DFT results

DFT-LDA run on Rb2Cu2TeSe (Amm2) finished: electron effective mass = 0.29 m_e
TASK run on orthorhombic ordered Mg0.5Cd0.5O (No. 59) finished: electron effective mass = 0.31 m_e
TASK run on tetragonal Lu3O4Br (No. 123) finished: electron effective mass = 0.44 m_e
r2SCAN+SOC run on cubic PdTl2Cl6 (No. 225) finished: electron effective mass = 0.65 m_e
hybrid DFT (HSE06) run on Pb3HgSe2Te2 (P3m1) finished: electron effective mass = 0.15 m_e
optB86b-vdW run on monoclinic LiTaNb2O8 (No. 8) (remark: doubtful) finished: electron effective mass = 2.60 m_e
HISS+SOC run on monoclinic Ba2ZnO2Cl2 (No. 12) finished: electron effective mass = 0.45 m_e
DFT (PBEsol) run on Y2NBr3 (C2/m) finished: electron effective mass = 1.40 m_e
hybrid DFT (HSE06) run on tetragonal ordered Cd0.5Zn0.5SiSb2 (No. 82) finished: electron effective mass = 0.07 m_e
rev-vdW-DF2 run on rhombohedral ordered PbS0.4Se0.6 (No. 160) (remark: doubtful: it relaxed to a cell whose proportions differ from the given one's by over 8%) finished: electron effective mass = 0.41 m_e
HLE17 run on orthorhombic ordered Ba0.5Sr0.25Ca0.25O2 (No. 71) (remark: doubtful) finished: electron effective mass = 1.05 m_e
AM05 run on tetragonal ordered Cs0.25K0.25Rb0.5MgAs (No. 107) finished: electron effective mass = 0.14 m_e
DFT-LDA run on monoclinic Li4S3OH4 (No. 6) finished: electron effective mass = 0.80 m_e
DFT-LDA run on orthorhombic KAuSeS (No. 26) finished: electron effective mass = 0.65 m_e
rVV10 run on monoclinic Na2AcYTe4 (No. 10) (remark: doubtful) finished: electron effective mass = 0.46 m_e
hybrid DFT (HSE06) run on tetragonal NaAgZnSiTe4 (No. 82) finished: electron effective mass = 0.16 m_e